{"formula": "Al2YBiO6", "sg": "Cm", "xc": "DFT-PBEsol", "remark": "doubtful: the cell and its end members may not have kept one structure", "ΔE_mix vs. C2/m AlBiO3 and C2/m AlYO3 [meV/atom]": 25.20}